DFT results

monoclinic ZrO<sub>2</sub> (space group #14), F<sub>O</sub>-Nb<sub>Zr</sub> complex, charge 0, spin 1, on the O site with 3 Zr at a mean 2.09 Å, about C1 symmetry, nucleus: Nb with 6 O at 2.09 to 2.28 Å and 1 F at 2.22 Å, part of the defect and with the most spin by DFT-HSE06 (remark: transition-metal guests' couplings missed their lab check; much of the isotropic part may be the PAW potential's error; the PAW potential put a test molecule's isotropic part far off; the orbital term is left out, and may be large) -> smallest-magnitude ⁹³Nb A-tensor eigenvalue -223 MHz, intermediate-magnitude principal value of the ⁹³Nb hyperfine tensor -274 MHz, ⁹³Nb principal hyperfine coupling constant of largest magnitude -325 MHz, core-polarisation contribution to A<sub>iso</sub>(⁹³Nb) -44.4 MHz